{"compound": "Co-Ni-Ga compound CoNi₉Ga₂", "space_group": "No. 123", "method": "r2SCAN", "resistivity times mean free path along worst axis [×10⁻¹⁶ Ω m²]": 16.8, "spin polarisation of current [%]": 42}
{"compound": "Cs₂TcICl₅", "space_group": "No. 107", "method": "r2SCAN+rVV10", "mean Bader basin volume (Cs) [Å³]": 36.5, "mean Bader basin volume (Tc) [Å³]": 12.9, "mean Bader basin volume (I) [Å³]": 42.1, "mean Bader basin volume (Cl) [Å³]": 31.1}
{"compound": "Mg-Ag compound MgAg₄", "space_group": "No. 87", "method": "r2SCAN", "permittivity at 633 nm (ε1)": -18, "permittivity at 633 nm (ε2)": 2.1}
{"compound": "Na₂Ga₂O₂SeS", "space_group": "No. 6", "method": "r2SCAN", "nearest neighbours (Ga–O) [Å]": 1.83, "nearest neighbours (Ga–S) [Å]": 2.31, "nearest neighbours (Na–O) [Å]": 2.34, "nearest neighbours (Ga–Se) [Å]": 2.40}
{"compound": "V-Cr-Al compound V₆CrAl₂", "space_group": "No. 164", "method": "r2SCAN", "resistivity times mean free path along worst axis [×10⁻¹⁶ Ω m²]": 28.6}
{"compound": "Ba₂Ti₂O₅ (barium titanium oxide)", "space_group": "No. 47", "method": "HSE06", "calculated band gap [eV]": 0.00}
{"compound": "CaFe4As3", "space_group": "Pnma", "method": "r2SCAN", "states at the Fermi level per eV per atom of its element (Ca 3d)": 0.21, "states at the Fermi level per eV per atom of its element (Fe 3d)": 0.63, "states at the Fermi level per eV per atom of its element (As 4s)": 0.021, "states at the Fermi level per eV per atom of its element (As 4p)": 0.29}
{"compound": "Li3Ce2MnS6", "space_group": "C2/m", "method": "r2SCAN", "net magnetic moment [μB/atom]": 0.50}
{"compound": "ordered YSn₀.₅Ge₀.₅", "space_group": "No. 11", "method": "r2SCAN", "mean Bader charge (Y) [e]": 1.54, "mean Bader charge (Sn) [e]": -1.42, "mean Bader charge (Ge) [e]": -1.65}
{"compound": "Nb-In compound Nb₅In", "space_group": "No. 123", "method": "r2SCAN", "states at the Fermi level [per eV per atom]": 0.74}
{"compound": "Ti2WPd", "space_group": "P4/mmm", "method": "r2SCAN", "absorption of a small sphere in water (400 to 700 nm) [μm²/μm³]": 13, "absorption of a small sphere in water (700 to 1350 nm) [μm²/μm³]": 3.9}
{"compound": "C₁₅H₁₆O₂", "space_group": "No. 4", "method": "r2SCAN+rVV10", "distance to the next valence band [eV]": 0.00}
{"compound": "Sr₂Pt₄ZnAs₃ (strontium platinum zinc arsenide)", "space_group": "No. 115", "method": "r2SCAN", "calculated band gap with spin-orbit coupling [eV]": 0.00}
{"compound": "Ba-Ga-Sn compound Ba₂Ga₃Sn", "space_group": "No. 69", "method": "r2SCAN", "elastic constant (C11) [GPa]": 103, "elastic constant (C12) [GPa]": 14.9, "elastic constant (C13) [GPa]": 20.9, "elastic constant (C22) [GPa]": 74.9, "elastic constant (C23) [GPa]": 14.7, "elastic constant (C33) [GPa]": 104}
{"compound": "LaIrGaN (lanthanum iridium gallium nitride)", "space_group": "No. 129", "method": "r2SCAN", "bulk modulus [GPa]": 141}
{"compound": "Sr4Pd4Si", "space_group": "P42/n", "method": "r2SCAN", "reflectance (450 nm) [%]": 44, "reflectance (550 nm) [%]": 49, "reflectance (633 nm) [%]": 56, "reflectance (650 nm) [%]": 57}